First-principles data

Formula; Symmetry; System; Theory; Result
CsBiUO6; Imma, no. 74; temperature: 900, bands: hse06, carriers: electrons, doping: 19; AMSET without the carriers' screening of phonons (r2SCAN's bands fitted to HSE06's, with spin-orbit coupling); "μ_e (AMSET, 900 K) 1 cm2/V·s; AMSET electron mobility along the second-best axis at 900 K 1 cm2/V·s; polar optical phonon (POP) fraction of intrinsic electron scattering at 900 K 96 %; intrinsic electron–polar-phonon scattering rate at 900 K 1280.7 per ps; AMSET-calculated mobility at 900 K for an electron concentration of 10¹⁹ cm⁻³ 1 cm2/V·s; AMSET n-type conductivity at 900 K for n = 10¹⁹ cm⁻³ 1 S/cm"
BaLa2ZnTe5; I4/mcm, no. 140; temperature: 900, bands: hse06, carriers: electrons, doping: 19; AMSET without the carriers' screening of phonons (r2SCAN's bands fitted to HSE06's, with spin-orbit coupling); "μ_e (AMSET, 900 K) 8 cm2/V·s; AMSET electron mobility along the second-best axis at 900 K 10 cm2/V·s; polar optical phonon (POP) fraction of intrinsic electron scattering at 900 K 98 %; intrinsic electron–polar-phonon scattering rate at 900 K 418.2 per ps; AMSET-calculated mobility at 900 K for an electron concentration of 10¹⁹ cm⁻³ 7 cm2/V·s; AMSET n-type conductivity at 900 K for n = 10¹⁹ cm⁻³ 12 S/cm"
Ca6CBi2; Fm-3m, no. 225; temperature: 900, bands: hse06, carriers: electrons, doping: 19; AMSET without the carriers' screening of phonons (r2SCAN's bands fitted to HSE06's, with spin-orbit coupling); "μ_e (AMSET, 900 K) 29 cm2/V·s; AMSET electron mobility along the second-best axis at 900 K 29 cm2/V·s; polar optical phonon (POP) fraction of intrinsic electron scattering at 900 K 95 %; intrinsic electron–polar-phonon scattering rate at 900 K 147.9 per ps; AMSET-calculated mobility at 900 K for an electron concentration of 10¹⁹ cm⁻³ 28 cm2/V·s; AMSET n-type conductivity at 900 K for n = 10¹⁹ cm⁻³ 47 S/cm"
alpha-ZrNI; Pmmn; temperature: 900, bands: hse06, carriers: electrons, doping: 18; AMSET without the carriers' screening of phonons (r2SCAN's bands fitted to HSE06's, without spin-orbit coupling); "μ_e (AMSET, 900 K) 11 cm2/V·s; AMSET electron mobility along the second-best axis at 900 K 15 cm2/V·s; polar optical phonon (POP) fraction of intrinsic electron scattering at 900 K 94 %; intrinsic electron–polar-phonon scattering rate at 900 K 316.9 per ps; carrier mobility at 900 K for n-type doping of 10¹⁸ cm⁻³, calculated with AMSET 10 cm2/V·s; electronic conductivity at 900 K for an n-type carrier density of 10¹⁸/cm³ (AMSET) 2 S/cm"
Te5S; C2, no. 5; temperature: 900, bands: hse06, carriers: electrons, doping: 19; AMSET without the carriers' screening of phonons (r2SCAN's bands fitted to HSE06's, with spin-orbit coupling); "μ_e (AMSET, 900 K) 13 cm2/V·s; AMSET electron mobility along the second-best axis at 900 K 12 cm2/V·s; polar optical phonon (POP) fraction of intrinsic electron scattering at 900 K 76 %; intrinsic electron–polar-phonon scattering rate at 900 K 101.7 per ps; AMSET-calculated mobility at 900 K for an electron concentration of 10¹⁹ cm⁻³ 12 cm2/V·s; AMSET n-type conductivity at 900 K for n = 10¹⁹ cm⁻³ 19 S/cm"
CaMo2O4; P-1, no. 2; temperature: 900, bands: hse06, carriers: electrons, doping: 19; AMSET without the carriers' screening of phonons (r2SCAN's bands fitted to HSE06's, with spin-orbit coupling); "μ_e (AMSET, 900 K) 3 cm2/V·s; AMSET electron mobility along the second-best axis at 900 K 1 cm2/V·s; polar optical phonon (POP) fraction of intrinsic electron scattering at 900 K 96 %; intrinsic electron–polar-phonon scattering rate at 900 K 283.7 per ps; AMSET-calculated mobility at 900 K for an electron concentration of 10¹⁹ cm⁻³ 3 cm2/V·s; AMSET n-type conductivity at 900 K for n = 10¹⁹ cm⁻³ 5 S/cm"
La2GeI2; R-3m, no. 166; temperature: 900, bands: hse06, carriers: electrons, doping: 19; AMSET without the carriers' screening of phonons (r2SCAN's bands fitted to HSE06's, with spin-orbit coupling); "μ_e (AMSET, 900 K) 11 cm2/V·s; AMSET electron mobility along the second-best axis at 900 K 17 cm2/V·s; polar optical phonon (POP) fraction of intrinsic electron scattering at 900 K 94 %; intrinsic electron–polar-phonon scattering rate at 900 K 305.0 per ps; AMSET-calculated mobility at 900 K for an electron concentration of 10¹⁹ cm⁻³ 11 cm2/V·s; AMSET n-type conductivity at 900 K for n = 10¹⁹ cm⁻³ 25 S/cm"
IrGaSi; Aea2, no. 41; temperature: 900, bands: hse06, carriers: electrons, doping: 19; AMSET without the carriers' screening of phonons (r2SCAN's bands fitted to HSE06's, with spin-orbit coupling); "μ_e (AMSET, 900 K) 6 cm2/V·s; AMSET electron mobility along the second-best axis at 900 K 8 cm2/V·s; polar optical phonon (POP) fraction of intrinsic electron scattering at 900 K 83 %; intrinsic electron–polar-phonon scattering rate at 900 K 127.3 per ps; AMSET-calculated mobility at 900 K for an electron concentration of 10¹⁹ cm⁻³ 6 cm2/V·s; AMSET n-type conductivity at 900 K for n = 10¹⁹ cm⁻³ 10 S/cm"